First-principles data

Au3InPd4 (space group No. 139) was studied in PBEsol + SOC, where its resistivity rise at 300 K equals 0.35 % per K, its resistivity at 77 K equals 1.1 μΩ cm, its resistivity of 8nm wire along best of three axes at 300 K equals 34 μΩ cm, its current weighted mean free path at 300 K equals 43 nm, its Drude lifetime at 300 K equals 56 fs and its electronic thermal conductivity by Wiedemann Franz at 300 K equals 130 W/(m K).
Within PBEsol + SOC, BiMgPd6 (space group No. 123) is found to have a resistivity rise at 300 K of 0.35 % per K, a resistivity at 77 K of 5.0 μΩ cm, a resistivity of 8nm wire along best of three axes at 300 K of 42 μΩ cm, a current weighted mean free path at 300 K of 9.4 nm, a Drude lifetime at 300 K of 16 fs and an electronic thermal conductivity by Wiedemann Franz at 300 K of 29 W/(m K).
Within DFT (r2SCAN), Li2IrSi3 (space group P63/mmc) is found to have a resistivity rise at 300 K of 0.40 % per K, a resistivity at 77 K of 3.5 μΩ cm, a current weighted mean free path at 300 K of 5.9 nm, a Drude lifetime at 300 K of 8.5 fs, an electronic thermal conductivity by Wiedemann Franz at 300 K of 23 W/(m K) and a plasma energy of 4.2 eV.
Pt4Si (space group No. 129) was studied in PBEsol + SOC, where its resistivity rise at 300 K equals 0.35 % per K, its resistivity at 77 K equals 2.4 μΩ cm, its resistivity of 8nm wire along best of three axes at 300 K equals 23 μΩ cm, its current weighted mean free path at 300 K equals 11 nm, its Drude lifetime at 300 K equals 18 fs and its electronic thermal conductivity by Wiedemann Franz at 300 K equals 59 W/(m K).
Within DFT (r2SCAN), OTi3Zn (space group No. 63) is found to have a resistivity rise at 300 K of 0.40 % per K, a resistivity at 77 K of 4.8 μΩ cm, a resistivity of 8nm wire along best of three axes at 300 K of 27 μΩ cm, a current weighted mean free path at 300 K of 3.2 nm, a Drude lifetime at 300 K of 9.6 fs and an electronic thermal conductivity by Wiedemann Franz at 300 K of 16 W/(m K).
As4Ta5 (space group No. 87) was studied in PBEsol + SOC, where its resistivity rise at 300 K equals 0.36 % per K, its resistivity at 77 K equals 8.1 μΩ cm, its resistivity of 8nm wire along best of three axes at 300 K equals 57 μΩ cm, its current weighted mean free path at 300 K equals 6.0 nm, its Drude lifetime at 300 K equals 14 fs and its electronic thermal conductivity by Wiedemann Franz at 300 K equals 14 W/(m K).
Within PBEsol + SOC, Ca2NiPt2 (space group No. 71) is found to have a resistivity rise at 300 K of 0.36 % per K, a resistivity at 77 K of 2.7 μΩ cm, a resistivity of 8nm wire along best of three axes at 300 K of 28 μΩ cm, a current weighted mean free path at 300 K of 18 nm, a Drude lifetime at 300 K of 35 fs and an electronic thermal conductivity by Wiedemann Franz at 300 K of 48 W/(m K).
GaLi2Pd (space group No. 216) was studied in DFT (r2SCAN), where its resistivity rise at 300 K equals 0.37 % per K, its resistivity at 77 K equals 1.5 μΩ cm, its resistivity of 8nm wire along best of three axes at 300 K equals 20 μΩ cm, its current weighted mean free path at 300 K equals 9.9 nm, its Drude lifetime at 300 K equals 9.6 fs and its electronic thermal conductivity by Wiedemann Franz at 300 K equals 83 W/(m K).